Computed values

TiRuRhIn (F-43m), (110) surface, 8.8 Å film | HISS (remark: doubtful: it includes the strain energy of another functional's geometry) | surface energy γ: 2.36 J/m2
monoclinic CdSr₂TeO₆ (010) surface (C2/m, monoclinic), thickness t = 11.5 Å | r2SCAN | surface energy γ: 1.12 J/m2